First-principles data

Crystal & Case & Method & Remark & Result \\
\hline
SiF_ads + H_ads -> HF_ads + Si_ads on TaSi$_{2}$(10$\bar{1}$2) (Si-terminated) & - & harmonic transition-state theory on optB88-vdW//rev-vdW-DF2 & the same calculation in rev-vdW-DF2 missed its lab check on barriers & log₁₀(k$_{1}$/s⁻¹), forward step, per site with θ = 1 for each adsorbed reactant, T = 200 °C -9.9; log₁₀(k$_{1}$/s⁻¹), forward step, per site with θ = 1 for each adsorbed reactant, T = 300 °C -5.9; log₁₀(k$_{1}$/s⁻¹), forward step, per site with θ = 1 for each adsorbed reactant, T = 400 °C -3.0; log10 k$_{b}$ (s⁻¹ per site, unit coverages) at 300 °C 5.9 \\
reaction cyclo[C(CH3)CH2CH2CHCH]* → MeCpH* + H* on Al/Sc-terminated Al3Sc(111) & MeCpH: 1-methylcyclopentadiene & harmonic transition-state theory on rev-vdW-DF2 & this method missed its lab check on barriers & log10 of the forward rate constant in s⁻¹ at 200 °C 7.2; log10 of the forward rate constant in s⁻¹ at 300 °C 8.3; log10 of the forward rate constant in s⁻¹ at 400 °C 9.1; log10 k$_{b}$ (s⁻¹ per site, unit coverages) at 300 °C 6.3 \\
the reaction Ru(cymene)(tmm)* + O* → Ru(cyclo[C(CH(CH3)2)CHCHC(CH2)CHCH])(tmm)* + OH* on Ru(0001) & cymene: p-cymene, tmm: trimethylenemethane & harmonic transition-state theory on r2SCAN+rVV10//rev-vdW-DF2 & the same calculation in rev-vdW-DF2 missed its lab check on barriers & log₁₀(k$_{1}$/s⁻¹), forward step, per site with θ = 1 for each adsorbed reactant, T = 200 °C -1.8; log₁₀(k$_{1}$/s⁻¹), forward step, per site with θ = 1 for each adsorbed reactant, T = 300 °C 0.7; log₁₀(k$_{1}$/s⁻¹), forward step, per site with θ = 1 for each adsorbed reactant, T = 400 °C 2.5; log10 k$_{b}$ (s⁻¹ per site, unit coverages) at 300 °C -24.9 \\
the reaction Al(CH3)3* + TiF4* → Al(CH3)3F* + TiF3* on Al-terminated γ-TiAl(110) & - & harmonic transition-state theory on optB88-vdW//rev-vdW-DF2 & the same calculation in rev-vdW-DF2 missed its lab check on barriers; a much lower path may exist; only an estimate, as no saddle converged; further bonds break past the saddle & log₁₀(k$_{1}$/s⁻¹), forward step, per site with θ = 1 for each adsorbed reactant, T = 200 °C -5.0; log₁₀(k$_{1}$/s⁻¹), forward step, per site with θ = 1 for each adsorbed reactant, T = 300 °C -1.9; log₁₀(k$_{1}$/s⁻¹), forward step, per site with θ = 1 for each adsorbed reactant, T = 400 °C 0.3; log10 k$_{b}$ (s⁻¹ per site, unit coverages) at 300 °C 1.9 \\
reaction Mo((CH3)3CN)2Cl2* + BH2* → Mo((CH3)3CN)2Cl* + BH2Cl* on Mo(110) & - & harmonic transition-state theory on RPBE//rev-vdW-DF2 & - & log₁₀(k$_{1}$/s⁻¹), forward step, per site with θ = 1 for each adsorbed reactant, T = 200 °C -1.6; log₁₀(k$_{1}$/s⁻¹), forward step, per site with θ = 1 for each adsorbed reactant, T = 300 °C 0.8; log₁₀(k$_{1}$/s⁻¹), forward step, per site with θ = 1 for each adsorbed reactant, T = 400 °C 2.5; log10 k$_{b}$ (s⁻¹ per site, unit coverages) at 300 °C 7.5 \\
the reaction CH3NCH2* → CH3N* + CH2* on Al-terminated Al3Ta(110) & - & harmonic transition-state theory on rev-vdW-DF2 & this method missed its lab check on barriers & log10 of the forward rate constant in s⁻¹ at 200 °C 4.1; log10 of the forward rate constant in s⁻¹ at 300 °C 5.8; log10 of the forward rate constant in s⁻¹ at 400 °C 7.1; log10 k$_{b}$ (s⁻¹ per site, unit coverages) at 300 °C -1.1; reactive sticking coefficient at 300 °C (log10) 0.0 \\
decomposition of adsorbed CH$_{3}$NCH$_{2}$ to adsorbed CH$_{3}$NCH and adsorbed H on the nitrogen-terminated (10$\bar{1}$1) face of ε-TaN & - & harmonic transition-state theory on optB88-vdW//rev-vdW-DF2 & the same calculation in rev-vdW-DF2 missed its lab check on barriers & log10 of the forward rate constant in s⁻¹ at 200 °C 8.9; log10 of the forward rate constant in s⁻¹ at 300 °C 9.6; log10 of the forward rate constant in s⁻¹ at 400 °C 10.1; log10 k$_{b}$ (s⁻¹ per site, unit coverages) at 300 °C 2.6; reactive sticking coefficient at 300 °C (log10) 0.0 \\
the reaction HCO* → CO* + H* on Ir(211) & - & harmonic transition-state theory on rev-vdW-DF2 & this method missed its lab check on barriers; the saddle is mainly another motion than the bond's breaking & log10 of the forward rate constant in s⁻¹ at 200 °C 8.8; log10 of the forward rate constant in s⁻¹ at 300 °C 9.7; log10 of the forward rate constant in s⁻¹ at 400 °C 10.4; log10 k$_{b}$ (s⁻¹ per site, unit coverages) at 300 °C -1.8 \\
Cl atom transfer from adsorbed SiCl$_{2}$OH to the Si-terminated (112) surface of tetragonal MoSi$_{2}$, leaving SiClOH* & - & harmonic transition-state theory on r2SCAN+rVV10//rev-vdW-DF2 & the same calculation in rev-vdW-DF2 missed its lab check on barriers; the saddle has no imaginary mode on a rigid slab & log10 of the forward rate constant in s⁻¹ at 200 °C 10.6; log10 of the forward rate constant in s⁻¹ at 300 °C 11.0; log10 of the forward rate constant in s⁻¹ at 400 °C 11.3; log10 k$_{b}$ (s⁻¹ per site, unit coverages) at 300 °C 8.2 \\
the reaction Cu(P(CH3)3)* → Cu* + P(CH3)3* on Cu(111) & - & harmonic transition-state theory on r2SCAN+rVV10//rev-vdW-DF2 & the same calculation in rev-vdW-DF2 missed its lab check on barriers & log10 of the forward rate constant in s⁻¹ at 200 °C 5.8; log10 of the forward rate constant in s⁻¹ at 300 °C 6.9; log10 of the forward rate constant in s⁻¹ at 400 °C 7.7; log10 k$_{b}$ (s⁻¹ per site, unit coverages) at 300 °C 8.4 \\
I-elimination step cyclo[C(CH$_{2}$CH$_{3}$)(SiI$_{3}$)CHCHCHCH]* → cyclo[C(CH$_{2}$CH$_{3}$)(SiI$_{2}$)CHCHCHCH]* + I* on a NiSi(111) slab with Ni/Si termination & - & harmonic transition-state theory on RPBE//rev-vdW-DF2 & the barrier may be too low, as DFT didn't follow the whole path & log10 of the forward rate constant in s⁻¹ at 200 °C 6.5; log10 of the forward rate constant in s⁻¹ at 300 °C 7.8; log10 of the forward rate constant in s⁻¹ at 400 °C 8.7; log10 k$_{b}$ (s⁻¹ per site, unit coverages) at 300 °C -3.9; reactive sticking coefficient at 300 °C (log10) -12.4 \\
reaction Rh(EtCp)(CO)2* + O* → Rh(CO)2* + cyclo[C(CH2CH3)(O)CHCHCHCH]* on Rh(111) & - & harmonic transition-state theory on RPBE//rev-vdW-DF2 & the saddle is only one stage's, and another may be higher; DFT didn't follow the whole path & log₁₀(k$_{1}$/s⁻¹), forward step, per site with θ = 1 for each adsorbed reactant, T = 200 °C -13.5; log₁₀(k$_{1}$/s⁻¹), forward step, per site with θ = 1 for each adsorbed reactant, T = 300 °C -9.1; log₁₀(k$_{1}$/s⁻¹), forward step, per site with θ = 1 for each adsorbed reactant, T = 400 °C -6.0; log10 k$_{b}$ (s⁻¹ per site, unit coverages) at 300 °C -2.1 \\
the reaction C2* → 2 C* on Ni(111) & - & harmonic transition-state theory on r2SCAN+rVV10//rev-vdW-DF2 & the same calculation in rev-vdW-DF2 missed its lab check on barriers & log10 of the forward rate constant in s⁻¹ at 200 °C -5.7; log10 of the forward rate constant in s⁻¹ at 300 °C -2.5; log10 of the forward rate constant in s⁻¹ at 400 °C -0.2; log10 k$_{b}$ (s⁻¹ per site, unit coverages) at 300 °C 3.5 \\
NO* dissociation to N* and O* on δ-Ni$_{2}$Si(100) with Ni termination (indexed with b < a < c) & - & harmonic transition-state theory on r2SCAN+rVV10//rev-vdW-DF2 & the same calculation in rev-vdW-DF2 missed its lab check on barriers & log10 of the forward rate constant in s⁻¹ at 200 °C 2.2; log10 of the forward rate constant in s⁻¹ at 300 °C 3.9; log10 of the forward rate constant in s⁻¹ at 400 °C 5.1; log10 k$_{b}$ (s⁻¹ per site, unit coverages) at 300 °C -10.0 \\
breakdown of AlH$_{2}$(CH$_{3}$) already adsorbed on Al/Ir-terminated IrAl(110) into AlH$_{2}$* and CH$_{3}$* & - & harmonic transition-state theory on r2SCAN+rVV10//rev-vdW-DF2 & the same calculation in rev-vdW-DF2 missed its lab check on barriers; a bond is so stretched that an adsorbate may be little more than its pieces; the barrier may be far too high, as the path may not begin at the reactant's lowest pose & log10 of the forward rate constant in s⁻¹ at 200 °C -4.2; log10 of the forward rate constant in s⁻¹ at 300 °C -1.4; log10 of the forward rate constant in s⁻¹ at 400 °C 0.5; log10 k$_{b}$ (s⁻¹ per site, unit coverages) at 300 °C 6.1 \\
the reaction AlH2I* → AlH2* + I* on Al-terminated θ-CuAl2(001) & - & harmonic transition-state theory on optB88-vdW//rev-vdW-DF2 & the same calculation in rev-vdW-DF2 missed its lab check on barriers & log10 of the forward rate constant in s⁻¹ at 200 °C 12.5; log10 of the forward rate constant in s⁻¹ at 300 °C 12.6; log10 of the forward rate constant in s⁻¹ at 400 °C 12.6; log10 k$_{b}$ (s⁻¹ per site, unit coverages) at 300 °C 12.0; reactive sticking coefficient at 300 °C (log10) 0.0 \\
surface reaction SiI$_{3}$N(CH$_{3}$)$_{2}$_ads → N(CH$_{3}$)$_{2}$_ads + SiI$_{3}$_ads on NbSi$_{2}$(10$\bar{1}$2), Si termination & - & harmonic transition-state theory on optB88-vdW//rev-vdW-DF2 & the same calculation in rev-vdW-DF2 missed its lab check on barriers; only an estimate, as no saddle converged; further bonds break past the saddle & log10 of the forward rate constant in s⁻¹ at 200 °C 12.5; log10 of the forward rate constant in s⁻¹ at 300 °C 12.6; log10 of the forward rate constant in s⁻¹ at 400 °C 12.7; log10 k$_{b}$ (s⁻¹ per site, unit coverages) at 300 °C 1.5; reactive sticking coefficient at 300 °C (log10) 0.0 \\
Cl transfer from adsorbed SiH$_{2}$Cl$_{2}$ to the surface, leaving adsorbed SiH$_{2}$Cl, on Si-terminated C54-TiSi$_{2}$(111) already bearing 3.7 N(CH$_{3}$)$_{2}$ per square nanometer & periodic surface cell of 1.36 square nanometres & harmonic transition-state theory on RPBE//rev-vdW-DF2 & an adsorbed state may be short-lived; it may split as it lands; the layer rearranges into a higher form than its reference, and a lower one may exist; the reactant is unbound in this method, so this means little & log10 of the forward rate constant in s⁻¹ at 200 °C -7.5; log10 of the forward rate constant in s⁻¹ at 300 °C -4.2; log10 of the forward rate constant in s⁻¹ at 400 °C -1.9 \\
the reaction SiH2CH3* → CH3* + SiH2* on Si-terminated IrSi(011) (axes b < a < c) & - & harmonic transition-state theory on optB88-vdW//rev-vdW-DF2 & the same calculation in rev-vdW-DF2 missed its lab check on barriers & log10 of the forward rate constant in s⁻¹ at 200 °C 3.1; log10 of the forward rate constant in s⁻¹ at 300 °C 4.8; log10 of the forward rate constant in s⁻¹ at 400 °C 6.0; log10 k$_{b}$ (s⁻¹ per site, unit coverages) at 300 °C 2.1 \\
Pt(CH$_{3}$)$_{2}$(ads) → Pt(CH$_{2}$)(CH$_{3}$)(ads) + H(ads) on Si-terminated PtSi(011) (axes b < a < c) & - & harmonic transition-state theory on optB88-vdW//rev-vdW-DF2 & the same calculation in rev-vdW-DF2 missed its lab check on barriers; a pose with a barely broken bond is lower & log10 of the forward rate constant in s⁻¹ at 200 °C -3.1; log10 of the forward rate constant in s⁻¹ at 300 °C -0.4; log10 of the forward rate constant in s⁻¹ at 400 °C 1.5 \\
elementary step WOF$_{4}$* + Si* → WOF$_{3}$* + SiF* on W(110) & - & harmonic transition-state theory on RPBE//rev-vdW-DF2 & - & log₁₀(k$_{1}$/s⁻¹), forward step, per site with θ = 1 for each adsorbed reactant, T = 200 °C 7.4; log₁₀(k$_{1}$/s⁻¹), forward step, per site with θ = 1 for each adsorbed reactant, T = 300 °C 8.4; log₁₀(k$_{1}$/s⁻¹), forward step, per site with θ = 1 for each adsorbed reactant, T = 400 °C 9.1; log10 k$_{b}$ (s⁻¹ per site, unit coverages) at 300 °C -3.4 \\
TiF$_{4}$* + H* → TiF$_{3}$* + HF* on TiN(100) (N/Ti termination) & - & harmonic transition-state theory on optB88-vdW//rev-vdW-DF2 & the same calculation in rev-vdW-DF2 missed its lab check on barriers; freeing the products takes more than this barrier; a reactant or product has no intact minimum & log₁₀(k$_{1}$/s⁻¹), forward step, per site with θ = 1 for each adsorbed reactant, T = 200 °C -11.6; log₁₀(k$_{1}$/s⁻¹), forward step, per site with θ = 1 for each adsorbed reactant, T = 300 °C -7.2; log₁₀(k$_{1}$/s⁻¹), forward step, per site with θ = 1 for each adsorbed reactant, T = 400 °C -4.1 \\
reaction AlCpCl2* → AlCpCl* + Cl* on Al-terminated Al3Ti(110) & - & harmonic transition-state theory on rev-vdW-DF2 & this method missed its lab check on barriers & log10 of the forward rate constant in s⁻¹ at 200 °C 11.1; log10 of the forward rate constant in s⁻¹ at 300 °C 11.4; log10 of the forward rate constant in s⁻¹ at 400 °C 11.6; log10 k$_{b}$ (s⁻¹ per site, unit coverages) at 300 °C 12.5; reactive sticking coefficient at 300 °C (log10) 0.0 \\
the reaction Rh(CH2CHCH2)* → Rh(CH2CHCH)* + H* on Al/Rh-terminated RhAl(110) & - & harmonic transition-state theory on optB88-vdW//rev-vdW-DF2 & the same calculation in rev-vdW-DF2 missed its lab check on barriers & log10 of the forward rate constant in s⁻¹ at 200 °C 4.7; log10 of the forward rate constant in s⁻¹ at 300 °C 6.1; log10 of the forward rate constant in s⁻¹ at 400 °C 7.0; log10 k$_{b}$ (s⁻¹ per site, unit coverages) at 300 °C 7.7 \\
SiHF$_{2}$(ads) → SiHF(ads) + F(ads) on CoSi(100) with mixed Co/Si termination & - & harmonic transition-state theory on rev-vdW-DF2 & this method missed its lab check on barriers & log10 of the forward rate constant in s⁻¹ at 200 °C 5.6; log10 of the forward rate constant in s⁻¹ at 300 °C 6.9; log10 of the forward rate constant in s⁻¹ at 400 °C 7.7; log10 k$_{b}$ (s⁻¹ per site, unit coverages) at 300 °C 11.5 \\
elementary step H$_{2}$O* + F* → HF* + OH* on Co(0001) & - & harmonic transition-state theory on RPBE//rev-vdW-DF2 & - & log₁₀(k$_{1}$/s⁻¹), forward step, per site with θ = 1 for each adsorbed reactant, T = 200 °C 9.7; log₁₀(k$_{1}$/s⁻¹), forward step, per site with θ = 1 for each adsorbed reactant, T = 300 °C 10.0; log₁₀(k$_{1}$/s⁻¹), forward step, per site with θ = 1 for each adsorbed reactant, T = 400 °C 10.2; log10 k$_{b}$ (s⁻¹ per site, unit coverages) at 300 °C 10.1 \\
H-elimination step cyclo[CH$_{2}$CH$_{2}$CH$_{2}$CH$_{2}$CH]* → cyclo[CH$_{2}$CH$_{2}$CH$_{2}$CHCH]* + H* on a NiAl(110) slab with Al/Ni termination & - & harmonic transition-state theory on RPBE//rev-vdW-DF2 & - & log10 of the forward rate constant in s⁻¹ at 200 °C 7.2; log10 of the forward rate constant in s⁻¹ at 300 °C 8.1; log10 of the forward rate constant in s⁻¹ at 400 °C 8.9; log10 k$_{b}$ (s⁻¹ per site, unit coverages) at 300 °C 4.7 \\